Calculated properties

| Compound | Symmetry | Functional | Remark | Magnetic moment [μB per atom] |
|---|---|---|---|---|
| orthorhombic Cr1 Si2 | No. 70 | r²SCAN | - | 0.0 |
| PdO2 | P-3m1 | r²SCAN | - | 0.0 |
| orthorhombic Cr1 Li3 O4 | No. 31 | r²SCAN | - | 0.1 |
| trigonal F2 Zn1 | No. 164 | r2SCAN+U+rVV10 | - | 0.0 |
| trigonal H1 V2 | No. 154 | r²SCAN | - | 0.0 |
| tetragonal Cu1 Eu1 F4 | No. 140 | r²SCAN | - | 1.0 |
| rhombohedral Li1 N2 Re1 | No. 166 | r2SCAN+rVV10 | - | 0.0 |
| BaIn2Po4 | Cccm | r²SCAN | - | 0.0 |
| triclinic F5 Na1 Ti1 | No. 2 | r2SCAN+rVV10 | - | 0.0 |
| hexagonal B2 Be3 Ta1 | No. 191 | GGA-PBE | - | 0.0 |
| orthorhombic Cu1 O1 | No. 66 | GGA-PBEsol | - | 0.0 |
| tetragonal Al2 O12 Sr3 W2 | No. 115 | r²SCAN | - | 0.0 |
| monoclinic Br2 F4 Ir1 K1 | No. 15 | r²SCAN | - | 0.0 |
| TiSi | Pm-3m | GGA-PBE | - | 0.0 |
| tetragonal Au1 Rb2 Sn1 | No. 121 | GGA-PBE | - | 0.0 |
| Rb3PtH5 | P4/mbm | r²SCAN | - | 0.0 |
| hexagonal Ca1 Ni3 Pd2 | No. 191 | r²SCAN | - | 0.4 |
| Te2Se | P3m1 | r2SCAN+rVV10 | - | 0.0 |
| tetragonal Cu1 Hf2 Sb3 | No. 115 | r²SCAN | - | 0.0 |
| tetragonal Al1 Ge1 Mn2 Ni4 | No. 123 | r²SCAN | - | 1.1 |
| Li7N2F | Cmmm | r²SCAN | - | 0.0 |
| orthorhombic Eu1 O6 Sc2 Th1 | No. 31 | r²SCAN | the magnetic order is undecided | 0.7 |
| Tm2In | P63/mmc | r²SCAN | 4f moments left out; the magnetic order is undecided | 0.2 |
| Tl2PtI4 | P21/c | r2SCAN+rVV10 | - | 0.0 |